Calculated properties

| crystal | symmetry | system | functional | remark | calculated band gap [eV] |
|---|---|---|---|---|---|
| Cu4AlGa | Pmc21 | on the lattice of Au4AlGa | DFT-PBEsol | - | 0.00 |
| La2GeCl2 | R-3m | +1.6% biaxial strain in the (0001) plane | PBEsol+D3(BJ) | - | 0.44 |
| triclinic SnGe2C3Si2 | P1 | (001) in-plane biaxial strain of +2.4% | r²SCAN0 | - | 1.26 |
| orthorhombic MnFeNi2 | Pmmm | - | DFT (LDA) | not the ground state | 0.00 |